Simulation summary

| Formula | Space group | Case | Functional | Remark | Result |
|---|---|---|---|---|---|
| platinum ditelluride | P6$_{3}$mc | sheet, 2-layer-thick film | r²SCAN+rVV10 | - | density of states N(E) averaged over approximately E$_{F}$ ± 0.2 eV 0.287 states/eV per atom |
| Nb2Sn3 | Cmce | (110) surface, 11.2 Å film | HSE06 hybrid DFT | - | work function Φ 4.45 eV |
| V3Co | Pm-3n | - | HSE06 hybrid DFT | - | density of states N(E) averaged over approximately E$_{F}$ ± 0.4 eV 0.549 states/eV per atom |
| calcium zirconate | - | (010) film, ~10 Å thick, indexed on the ordered crystal's axes, outermost Ca replaced by Zn | mBEEF | - | electron affinity χ 3.59 eV |
| RhCaGeSi$_{2}$ | I4mm | neutral Ca vacancy defect (VCa), 25-atom supercell, elemental reference states | LAK | doubtful: it includes the strain energy of another functional's geometry | E$_{f}$ 3.00 eV |
| Mg4Ta3TiN8 | R-3m | neutral N vacancy (next to 3 Mg, 2 Ta and 1 Ti), 32-atom cell | r2SCAN meta-GGA | - | average nearest-neighbor outward relaxation at the defect site 0.037 angstrom; largest displacement of a host atom 0.051 angstrom |
| Nb$_{2}$Zr$_{3}$Hf$_{3}$N$_{8}$ | C2/m | neutral Nb vacancy defect (VNb), 48-atom supercell, elemental reference states | MACE-MPA-0 (machine-learned potential) | - | E$_{f}$ 1.08 eV |
| AuRu$_{2}$Sc$_{3}$ | P4/mmm | - | GGA-PBEsol | without LO-TO splitting | maximum zone-center phonon frequency (no LO-TO splitting) 316 1/cm |